* YCoGa<sub>5</sub> [P4/mmm, #123]: WC density of electronic states g(E) within roughly 0.4 eV on either side of the Fermi level 0.341 states/eV per atom
* ThPd<sub>4</sub>Al<sub>8</sub> [C2/m, #12], neutral missing Al atom (V<sub>Al</sub>) (10-fold site), supercell of 26 atoms: PBEsol density of electronic states g(E) within roughly 0.4 eV on either side of the Fermi level 0.368 states/eV per atom